Simulation summary

* NiPdSr2As4 (Amm2, #38): PBEsol (remark: without LO-TO splitting) highest zone-center phonon 231 cm⁻¹
* rhombohedral silver fulminate (AgNCO), substitutional Cu on the Ag site (CuAg), 1 out of 6: DSH theoretical widest gap near the Fermi level 5.631 eV, theoretical gap between filled and empty levels 5.631 eV
* Zn2Rh2Y(100) surface (P4/mbm, #127), 10.8-Å-thick slab: HISS theoretical band gap 0.0 eV
* Pd2Pt4V(110) surface (C2/m, #12), 10.5-Å-thick slab: rev-vdW-DF2 work function 5.3 eV
* Ge3AsP2 (C2/m, #12): LDA electron effective mass 0.37 electron masses
* Co2RhNb2 (P4/mbm, #127): HSEsol density of states within about 0.2 eV of the Fermi level 0.512 states/eV per atom
* Mg3S2Se (Immm, #71): HSE12s theoretical band gap 3.2 eV
* CoTiGe2(100) surface (P4/nmm, #129), 7.4-Å-thick slab: HSE06 work function 4.3 eV
* Fe3Al, (10-10) film, about 9 Å thick ({10-10} on the underlying hexagonal axes): r2SCAN magnetic moment 1.8 μB per atom
* OsCrTlO6(11-20) surface (P312, #149), 10.2-Å-thick slab: HISS magnetic moment 0.2 μB per atom
* LaAgOSe (P4/nmm), (101) surface, 11.2 Å film: r2SCAN ionization energy 3.2 eV
* Pd6AgYO8 (Pm-3, #200), substitutional N on the O site (NO), 1 out of 16: r2SCAN substitution energy 2.8 eV